Computed values

Task: estimate the rev-vdW-DF2//r2SCAN+rVV10 result for bis(tert-butylimido)bis(dimethylamido)molybdenum adsorbed on a full inhibitor layer of acetic acid (bound by AcOH → C2H3O2* + ½ H2; 5.6 per nm²), less one molecule per cell, on clean TiN(100) (surface cell area 1.78 nm²) (remark: not checked against measurements).
Answer: ΔE_ads for the molecularly adsorbed state (negative = stable) -0.94 eV